| formula | space group | case | functional | result |
|---|---|---|---|---|
| Sb2Te3 | Pnma | sheet, 1 layer | PBE+D3(BJ) | ionization potential (IP) 4.80 eV |
| CuPt-type In0.5Al0.5P | - | - | CHGNet 0.3.0 (machine-learned potential) | mean atomic volume 23.1 Å^3/atom |